GaBNP [P3m1], (11-20) slab, film thickness 4.8 Å; DFT-LDA (remark: doubtful: it includes the strain energy of another functional's geometry); surface formation energy 1.39 J/m2
V3W3Ge2 [R32], (10-10) surface, 7.9 Å film; PET-OMat-S (machine-learned potential); surface formation energy 2.42 J/m2
ScAg2Zn [P4mm], (110) surface, 11.7 Å film; DFT-LDA (remark: doubtful: it includes the strain energy of another functional's geometry); surface formation energy 1.22 J/m2
ScPb2BiO6 [P21/c], (010) slab, film thickness 5.8 Å; DFT-LDA (remark: doubtful: it includes the strain energy of another functional's geometry); surface formation energy 0.84 J/m2
Mg2Sc3Pd4 [P-3m1], (10-10) slab, film thickness 7.9 Å; r2SCAN meta-GGA; surface formation energy 1.36 J/m2
ordered Hf0.5Zr0.5Ge [Pmc21], (010) slab, film thickness 5.3 Å; DFT (PBEsol); surface formation energy 2.26 J/m2
VSi2O6 [C2/c], (001) surface, 10.0 Å film; CHGNet 0.3.0 (machine-learned potential); surface formation energy 1.00 J/m2
BaPdAg2Ga4 [R-3m], (10-10) slab, film thickness 3.8 Å; r2SCAN+D3(BJ)-ATM; surface formation energy 0.97 J/m2
Sc2NO [C2/c], (001) slab, film thickness 11.1 Å; SevenNet-l3i5 (machine-learned potential); surface formation energy 0.81 J/m2
Y3PtPd2In3 [P-62m], (10-10) surface, 6.6 Å film; GAM (remark: doubtful: it includes the strain energy of another functional's geometry); surface formation energy 1.26 J/m2
cadmium diarsenide (CdAs2) [Pna21], (010) slab, film thickness 8.5 Å; mBEEF (remark: doubtful: it includes the strain energy of another functional's geometry); surface formation energy 0.71 J/m2
Ra2AuO3 [Immm], (001) slab, film thickness 13.4 Å; PET-MAD-S 1.6 (machine-learned potential); surface formation energy 0.41 J/m2
PtPd5 [C2/m], (010) slab, film thickness 12.4 Å; DFT (PBEsol); surface formation energy 1.99 J/m2
HfPdNiAl [P-6m2], (11-20) slab, film thickness 10.4 Å; HISS (remark: doubtful: it includes the strain energy of another functional's geometry); surface formation energy 2.11 J/m2
Hf2TiC2 [C2/m], (001) slab, film thickness 11.7 Å; DFT (PBEsol); surface formation energy 2.24 J/m2
Ti4Pd [I4/mmm], (001) slab, film thickness 8.5 Å; r2SCAN+SOC; surface formation energy 1.70 J/m2